Computed values

According to r²SCAN+rVV10//rev-vdW-DF2, the surface reaction MoCl5_ads → MoCl4_ads + Cl_ads on Mo(110) with 3.6 × 10¹⁴ cm⁻² of preadsorbed CH3 (1.12 nm² cell) (remark: the same calculation in rev-vdW-DF2 missed its lab check on clean surfaces' barriers; the saddle has no imaginary mode on a rigid slab; the layer rearranges into a higher form than its reference, and a lower one may exist) has an energy of the transition state relative to the gas-phase reactant of -6.51 eV. At the RPBE//rev-vdW-DF2 level, NH3(ad) → NH2(ad) + H(ad) on EtCp/Ru(0001) (EtCp precoverage 1.3 × 10¹⁴ cm⁻²) (1.59 nm² cell) (remark: any barrier to entering the layer is left out) shows an energy of the transition state relative to the gas-phase reactant of 0.99 eV. At the rev-vdW-DF2 level, the reaction RhCl(PF3)2* → Rh(PF3)2* + Cl* on Rh(211) (remark: this method missed its lab check; it probably has a faster way to split) shows an energy of the transition state relative to the gas-phase reactant of -4.16 eV. According to rev-vdW-DF2, the reaction AlH3(N(CH3)3)* → AlH2(N(CH3)3)* + H* on Al-terminated θ-CuAl2(001) precovered with 2.2 acac per nm² (1.83 nm² cell, acac: acetylacetonate) (remark: this method missed its lab check on clean surfaces' barriers; the layer has a lower arrangement that the search missed; the barrier may be too high, as the path starts above the reactants' lowest state; the layer rearranges into a higher form than its reference, and a lower one may exist) has an energy of the transition state relative to the gas-phase reactant of -0.11 eV. At the optB88-vdW//rev-vdW-DF2 level, SiH3N(CH3)2(ads) → SiH2N(CH3)2(ads) + H(ads) on MoSi2(112) (tetragonal, Si termination, O precoverage 12.1 nm⁻²) (1.24 nm² cell) (remark: the same calculation in rev-vdW-DF2 missed its lab check on clean surfaces' barriers; the layer has a lower arrangement that the search missed; the surface itself rearranges; may include a further rebuilding of the surface; any barrier to entering the layer is left out) shows an energy of the transition state relative to the gas-phase reactant of -0.19 eV.